Hf4Co (Cmcm) was studied in r²SCAN, where its rigidity modulus equals 47 GPa and its elastic modulus equals 125 GPa.
V6MnGa (Pm-3) was studied in r2SCAN, quasi-harmonic to first order, where its r2SCAN-calculated average linear thermal expansivity at room temperature equals 8.08 ×10⁻⁶ K⁻¹, its average linear thermal expansion coefficient from 300 to 1000 K calculated with r2SCAN equals 8.7 ×10⁻⁶ K⁻¹, its r2SCAN Grüneisen parameter γ at room temperature equals 1.35 and its r2SCAN thermal pressure coefficient at room temperature equals 3.92 MPa/K.
ZnSnAsP (Cc) was studied in G0W0 from r2SCAN, where its onset energy of fast electron-initiated impact ionization (G0W0) equals 5.11 eV, its computed G0W0 band gap used for the impact ionization rates equals 1.20 eV, its onset of fast hole impact ionization (II) in one-shot GW equals 4.2 eV and its G_0W_0 lifetime τe at E − E_CBM = 15 eV equals 0.50 fs.
Within r2SCAN+rVV10, the (100) facet of chalcopyrite zinc tin arsenide (I-42d) is found to have a surface energy of 0.84 J/m².